HfSi, (100) film, about 10 Å thick, with Zr for the outermost Hf by r2SCAN -> work function 2.54 eV
Mg3ICl5 in P31m, sheet, 1 layer by rev-vdW-DF2 -> ionization potential 7.34 eV
ZnSe, (11-20) film, about 8 Å thick, with Te for the outermost Se by PBE -> ionization potential 5.57 eV
TiHfO4 in F-43m, Ag substituting for Hf, 1 in 4 by PBE -> calculated widest gap near the Fermi level 3.603 eV, calculated gap between filled and empty levels 0.257 eV [experiment: TiHfO4 (orthorhombic, Pbcn): optical gap 3.42 eV (film, annealed, indirect allowed transition, XPS Hf:Ti 0.38:0.62, optical absorption)]
Hf1 O8 Ti3 in No. 3, neutral Ti vacancy ($\mathrm{V_{Ti}}$) (site 1 of 3), 24 atoms/cell by SCAN -> net spin moment of the cell 4 μB, largest spin moment on one atom 0.679 μB
Al1 Ga1 N3 Sc1(11$\bar{2}$0) surface in No. 156, 7.6 Å thick by PBEsol -> calculated band gap 0.84 eV
C5 Ge1(11$\bar{2}$0) surface in No. 156, 5.5 Å thick by PBEsol -> work function 4.83 eV
rock-salt TiN(110) surface, 7.5 Å thick by MEAM (force field) -> surface energy 2.62 J/m2
C, B substituting for C in a sheet, 1 in 54 by SevenNet-0 (machine-learned potential) -> substitution energy 0.33 eV
Al1 As1 B1 Sb1(11$\bar{2}$0) surface in No. 160, 5.8 Å thick by PBEsol -> calculated band gap 0.00 eV
Ag1 Ca1 in No. 123 by PBE -> density 4.762 g/cm³, mean distance to the nearest neighbour 3.224 Å, mean distance from Ca to its 12 nearest neighbours 3.389 Å, mean distance from Ag to its 12 nearest neighbours 3.389 Å
As2 Pd2 Sr1 in No. 129 by PBEsol -> density of states within about 0.2 eV of the Fermi level 0.487 states/eV per atom
S1 Se1 Zr1 in No. 12, atomically thin sheet, 1-layer-thick film by LAK -> ionization potential 6.28 eV
Ag1 Al3 in No. 12, neutral Al vacancy ($\mathrm{V_{Al}}$) (next to 4 Ag and 8 Al), 36 atoms/cell by PBE -> density of states within about 0.4 eV of the Fermi level 0.380 states/eV per atom
Ge1 Se2 Sn1 in No. 26 by r2SCAN (remark: doubtful: it includes the strain energy of another functional's geometry) -> formation energy -0.30 eV/atom
Ni1 Pt1 Si1(110) surface in No. 216, 5.8 Å thick by PBEsol -> work function 4.93 eV
wurtzite AlSb(10$\bar{1}$0) surface, 7.5 Å thick by PBEsol -> electron affinity 3.91 eV [experiment: AlSb (F-43m): electron affinity 3.64 eV]
Si1 Ti1, (010) thin film, thickness ≈ 8 Å by PBEsol -> lattice constant a 3.621 Å, lattice constant b 3.791 Å, mean distance to the nearest neighbour 2.623 Å, height between the outermost atoms 6.139 Å
MoS2, neutral S vacancy in a sheet, under -2.4% of biaxial strain in its plane, 36-atom cell by HSE06 (remark: doubtful) -> electron affinity 4.52 eV
Mg2 S1 Te1 in No. 31 by WC (remark: doubtful: it includes the strain energy of another functional's geometry) -> formation energy -1.10 eV/atom
Al1 Ga1 N2 in No. 123 by HSE06 -> calculated band gap 2.52 eV
C1 Ge4 Si3(11$\bar{2}$0) surface in No. 156, 7.6 Å thick by PBE -> ionization potential 4.76 eV
TiWGe2Si2 in F222 by r²SCAN+D3(BJ)-ATM -> density of states within about 0.2 eV of the Fermi level 0.305 states/eV per atom
Br4 Cd1 Hg1 in No. 115, Ag at the Cd position ($\mathrm{Ag_{Cd}}$), +2% biaxial strain in the (001) plane, 1/4 doping by PBE+D3(BJ) (remark: doubtful: the moment doesn't fit the electron count, so bands are partly filled on this k-mesh) -> net spin moment of the cell 0.843 μB, largest spin moment on one atom 0.166 μB
Cu1 Ni1 Se2 in No. 156 by SevenNet-l3i5 (machine-learned potential) -> formation energy -0.15 eV/atom
L10 NiCu(110) surface, 3.5 Å thick by PBE (remark: doubtful) -> density of states within about 0.2 eV of the Fermi level 1.869 states/eV per atom
S1 Se1 W1 in No. 164, atomically thin sheet, 1-layer-thick film by PET-OMat-S+D3(BJ) (machine-learned potential) -> cleavage energy 0.55 J/m2
Al4 Co1 Cu2 Ir1 in No. 35 by PBE -> density of states within about 0.4 eV of the Fermi level 0.109 states/eV per atom
KO3Cl, (010) film, about 8 Å thick, with S for the outermost O by PBEsol -> ionization potential 6.16 eV
B27-TiB(001) surface, 11.3 Å thick by PBEsol -> density of states within about 0.2 eV of the Fermi level 0.694 states/eV per atom
HfZrO4 in P21, (001) surface, 10.5 Å film by HSE06 -> calculated band gap 3.32 eV
C2 Si3 Sn1(11$\bar{2}$0) surface in No. 156, 7.0 Å thick by PBE -> density of states within about 0.2 eV of the Fermi level 0.178 states/eV per atom